{"formula": "Hf3ZnN", "sg": "Cmcm, orthorhombic", "case": "interstitial fluorine", "xc": "r2SCAN", "F binding energy (one added atom) [eV]": 3.09, "ΔV on adding one F atom [Å^3]": 7.0, "net cell magnetic moment change ΔM for one added F atom [Bohr magnetons]": 0.00}
{"formula": "Ti3Nb2B6", "sg": "Cmmm, orthorhombic", "case": "interstitial fluorine", "xc": "PBEsol", "F binding energy (one added atom) [eV]": 0.18, "ΔV on adding one F atom [Å^3]": 9.3, "net cell magnetic moment change ΔM for one added F atom [Bohr magnetons]": 0.00}